With PW91, we obtain for a sheet of VS2 (-1.2% biaxial strain in its plane) (remark: doubtful) a total magnetic moment per atom of 0.03 μB/atom.
Calculations on WMo6C7 (space group P-6m2) (+1.6% biaxial strain in the (11-20) plane, other dimensions held) with DFT (r2SCAN) yield a D(E) averaged from about 0.4 eV below to about 0.4 eV above E_F of 0.204 states/eV per atom, a strain energy per atom of 14.86 meV atom⁻¹ and a mean in-plane stress σ_∥ (positive = tensile) of 14.02 GPa.
Calculations on AuNiSn₂ (space group P3m1) with DFT-PBE yield a V/N of 20.3 Å³/atom.
With DFT-PBE, we obtain for cesium scandium double molybdate (CsScMo₂O₈) (space group P3̄m1) (+0.5% uniaxial deformation along [11̄00]) a strain energy per atom of 0.091 meV atom⁻¹ and a stress along the uniaxial loading direction (positive for tension) of 0.307 GPa.